1. amorphous SiO2 with 4.1 F per nm², etch step (*O)2SiF2 + HF(g) + H2O(g) → (*O)SiF3 + *OH + H2O(g) (HF breaking the Si-O back bond, with H2O as the proton's relay; once the site has reacted with 1 HF), at the Si that starts bonded to F at 1.56, F at 1.57, O at 1.60 and O at 1.60 Å, whose 1.60 Å bond breaks, 1.45 nm² cell: HSE06-D3(BJ)//r²SCAN+rVV10 (remark: one edge is a state of the slab's back; one patch of a glass that a learned potential made; one site of one small amorphous model; the surface is metastable, as it has a lower form) calculated band gap of the thin slab before the reaction step, including surface states 7.67 eV, slab HOMO energy vs. vacuum before the reaction step -9.83 eV, lowest unoccupied level of the slab relative to the vacuum level before reaction -2.16 eV, calculated E_LUMO − E_HOMO of the reacted thin slab (surface states counted, any gas product removed) 7.71 eV, highest occupied eigenvalue of the reacted slab, referenced to the vacuum level, with no gas-phase products present -9.67 eV, lowest unoccupied eigenvalue of the reacted slab, referenced to the vacuum level, with no gas-phase products present -1.96 eV
2. Ge(110), with one H on each top Ge atom, etch step (*Ge)(*GeH)GeCl2 → the surface without it + GeCl2(g) (GeCl2 leaving; once the site has reacted with 1 HCl), 1.36 nm² cell: HSE06-D3(BJ)//r²SCAN+rVV10 (remark: its k-points omit Γ, so the gap may be too wide) calculated band gap of the thin slab before the reaction step, including surface states 2.12 eV, slab HOMO energy vs. vacuum before the reaction step -5.54 eV, lowest unoccupied level of the slab relative to the vacuum level before reaction -3.43 eV, calculated thin-slab band gap including surface states at the transition state 0.95 eV, calculated E_LUMO − E_HOMO of the reacted thin slab (surface states counted, any gas product removed) 1.76 eV, highest occupied eigenvalue of the reacted slab, referenced to the vacuum level, with no gas-phase products present -5.18 eV